According to r2SCAN, Sc$_{4}$Pt$_{9}$Al$_{24}$ (space group P$\bar{1}$, triclinic) has a first-neighbor distance r(Pt–Al) of 2.46 angstrom and a first-neighbor distance r(Sc–Al) of 2.99 angstrom.
According to r2SCAN, CoIr2 (space group I4/mmm) has a Co-3d N(E$_{F}$) per eV per Co atom of 0.97 and an Ir-5d N(E$_{F}$) per eV per Ir atom of 0.90.
At the r2SCAN+U+rVV10 level, CsMnGe$_{2}$Br$_{8}$ (space group P$\bar{1}$, triclinic) shows a calculated band-gap energy of 0.3 eV.
At the r2SCAN+rVV10 level, C$_{12}$H$_{8}$CuIN$_{4}$ (space group P$\bar{1}$, triclinic) shows a formation energy from the elements of 0.1 eV per atom.
According to r2SCAN, Ir$_{4}$AlB$_{3}$ (space group Pmmm, orthorhombic) has a DOS at the Fermi level (SOC included) of 0.21 per eV per atom and an atomization energy per atom with SOC of 6.33 eV per atom.
At the r2SCAN level, Ba$_{5}$Yb$_{8}$Zn$_{4}$O$_{21}$ (space group I4/m, tetragonal) shows a size of the spin moment per ytterbium atom with spin-orbit interaction included of 0.84 μB.
At the r2SCAN level, MgAlF$_{6}$ (space group Fm$\bar{3}$m, cubic) shows a Curie temperature of 127 K, a mean-field critical temperature of 194 K, a Curie-Weiss temperature θ$_{CW}$ of 194 K and a width of the magnon spectrum of 910 meV.
According to r2SCAN, ordered Sn$_{0.5}$Ge$_{0.5}$S (space group Pmm2, orthorhombic) has a Sn 5s orbital occupancy per atom of 1.9, an E$_{F}$-referenced center of mass of the occupied Sn 5s partial DOS of -6.12 eV, a Sn 5p orbital occupancy per atom of 1.7, a Ge 4s orbital occupancy per atom of 1.9, an E$_{F}$-referenced center of mass of the occupied Ge 4s partial DOS of -7.61 eV and a Ge 4p orbital occupancy per atom of 1.9.
At the r2SCAN level, Sr$_{2}$MnPt$_{7}$P$_{3}$ (space group I$\bar{4}$m2, tetragonal) shows an avg. Bader vol. (Sr) of 15.8 Å3, an avg. Bader vol. (Mn) of 10.3 Å3, an avg. Bader vol. (Pt) of 20.0 Å3 and an avg. Bader vol. (P) of 15.1 Å3.
According to r2SCAN, Ca$_{2}$Ir$_{4}$InGe$_{3}$ (space group P$\bar{4}$m2, tetragonal) has an elastic shear modulus of 43.6 GPa, a modulus of elasticity in tension of 119 GPa, a Poisson's ratio of 0.36, a mass density of 10.5 g/cm^3, a bulk modulus B of 141 GPa and a universal anisotropic index of 0.23.
According to r2SCAN, La$_{2}$Pt$_{2}$Sn (space group P4/mbm, tetragonal) has a Pt–Pt nearest-neighbor distance of 2.89 angstrom, a first-neighbor distance r(La–Pt) of 2.95 angstrom and a first-neighbor distance r(Pt–Sn) of 3.12 angstrom.
According to r2SCAN, CaAg$_{4}$F$_{6}$ (space group P1, triclinic) has a formation energy from the elements of -1.9 eV per atom.